Simulation summary

monoclinic Pb$_5$Si$_4$C$_3$ (space group Pm), P = 2 GPa by r2SCAN => longest C–neighbour distance in the first coordination sphere 1.800 Å, ΔV/V$_0$ -3.502 %
C3H6N8 (space group P-1), at 0.5 GPa by r2SCAN+D3(BJ) => longest C–neighbour distance in the first coordination sphere 1.386 Å, ΔV/V$_0$ -2.157 %
monoclinic CBr4 (space group C2/c), at 8 GPa by r2SCAN+D3(BJ) => longest C–neighbour distance in the first coordination sphere 1.938 Å, ΔV/V$_0$ -27.86 %
monoclinic C$_6$H$_4$Br$_2$S (space group P2$_1$/c), P = 1.5 GPa by HSE06+D3 => longest C–neighbour distance in the first coordination sphere 1.435 Å, ΔV/V$_0$ -11.78 %
monoclinic C$_8$H$_8$Br$_4$ (space group P2$_1$/c), P = 1.5 GPa by r2SCAN+D3(BJ) => longest C–neighbour distance in the first coordination sphere 1.496 Å, ΔV/V$_0$ -8.808 %
monoclinic HfZr$_5$C$_3$N$_3$ (space group Cm), (001) plane strained biaxially by -1.2% by r2SCAN => longest C–neighbour distance in the first coordination sphere 2.348 Å, strain along the (001) plane normal 0.843 %
triclinic C$_{12}$H$_4$F$_4$Cl$_2$O$_2$ (space group P-1) by r2SCAN+D3(BJ) => longest C–neighbour distance in the first coordination sphere 1.389 Å
monoclinic C$_4$S$_6$ (space group P2$_1$/c), P = 1.5 GPa by r2SCAN+D3(BJ) => longest C–neighbour distance in the first coordination sphere 1.757 Å, ΔV/V$_0$ -8.408 %
CS2 (space group Cmce), +4.5% biaxial strain in the (010) plane by HSE06+D3 => longest C–neighbour distance in the first coordination sphere 1.543 Å, strain along the (010) plane normal -3.722 %
C2ClNO (space group P-1), at 0.5 GPa by HSE06+D3 => longest C–neighbour distance in the first coordination sphere 1.193 Å, ΔV/V$_0$ -6.265 %
triclinic C$_{16}$H$_{10}$HgN$_4$O$_2$ (space group P-1), P = 3 GPa by r2SCAN+D3(BJ) => longest C–neighbour distance in the first coordination sphere 1.450 Å, ΔV/V$_0$ -11.88 %
C5H5NTe3 (space group P-1), +2.4% biaxial strain in the (001) plane by r2SCAN+D3(BJ) => longest C–neighbour distance in the first coordination sphere 1.486 Å, strain along the (001) plane normal -2.248 %
WMoC (space group Pca21), +0.8% uniaxial strain along [001] by r2SCAN => longest C–neighbour distance in the first coordination sphere 2.134 Å, mean transverse strain ε$_{trans}$ -0.227 %
monoclinic Pb$_4$Ge$_7$C$_5$ (space group Pm), P = 5 GPa by r2SCAN => longest C–neighbour distance in the first coordination sphere 2.009 Å, ΔV/V$_0$ -8.473 %
orthorhombic LaZn$_2$GeC (space group Cmcm), (001) plane strained biaxially by -0.8% by r2SCAN => longest C–neighbour distance in the first coordination sphere 1.962 Å, strain along the (001) plane normal 0.670 %
orthorhombic ordered Si$_{1.5}$Ge$_{0.5}$C (space group Cmc2$_1$), under uniaxial strain of +0.5% in the [100] direction by HSE06 => longest C–neighbour distance in the first coordination sphere 1.944 Å, mean transverse strain ε$_{trans}$ -0.081 %